compound; symmetry; method; bulk modulus [GPa]
ordered Zr2As0.25P0.75; I4mm, No. 107; DFT-PBEsol; 143
V4NiPd; Cmmm, No. 65; DFT-PBEsol; 214
La2NiPd; P4/mmm, No. 123; PET-OMat-S (machine-learned potential); 64
Na3SbS4 (sodium thioantimonate); P-43m, No. 215; DFT-HSE06; 24